amorphous InGaZnO4 (a-InGaZnO4), O atom (bonded to 1 In and 2 Ga; 3.59 Å from the defect) at interstitial H (charge -1; as a hydroxyl; nearest metals In at 2.4 Å, Zn at 2.5 Å, Ga at 2.6 Å, Zn at 2.9 Å and In at 3.0 Å) | LAK on r2SCAN geometries (remark: such values missed their lab check; a learned potential made the glass; the structure isn't a minimum in HSE06; it may ionize in a larger cell; metals trap two of the electrons, and in HSE06 such forms are almost never as stable as charge +1) | C_Q (e²qQ/h) of ¹⁷O 4.40 MHz